Calculated properties

formula	space group	system	theory	remark	result
β-SnS	Cmcm	-1.5% equibiaxial strain in (100), other strain components zero	MACE-MPA-0+D3(BJ) (machine-learned potential)	-	strain energy per atom 2.781 meV atom⁻¹; average in-plane stress (tensile positive) -1.329 GPa
trigonal Cd2SeTe	P3m1	-	DFT-HSE06	-	calculated direct gap E_g,dir 0.975 eV
tetragonal SrCaTi2O6	I-42m	+3% shear, axes [100] and [001]	DFT-PBEsol	-	softest optical mode frequency at q = 0 (negative if unstable) -52.96 cm-1
orthorhombic Cu2AuAg	Pmm2	-	EAM (force field)	without LO-TO splitting	top zone-centre optical mode 210 cm-1
tetragonal RbMoRuAs2	I-4m2	+2.4% uniaxial strain parallel to [110]	DFT-r2SCAN	-	calculated E_g 0.0 eV
orthorhombic In2NP	Pmc21	-1% uniaxial strain parallel to [100]	DFT-PBEsol	-	lattice constant a 3.791 Å; unit-cell parameter b 6.673 Å; cell length c 6.276 Å; volumetric mass density 5.744 g/cm^3; mean nearest-neighbour (NN) spacing 2.264 Å; minimum first-shell distance around In 2.173 Å
trigonal Mo2Se3Te	P3m1	-	r2SCAN+rVV10	doubtful: it includes the strain energy of another functional's geometry	formation energy per atom -0.6 eV/atom
cubic La2TiFeO6	Fm-3m	-	PET-OMat-S (machine-learned potential)	without LO-TO splitting	top zone-centre optical mode 749 cm-1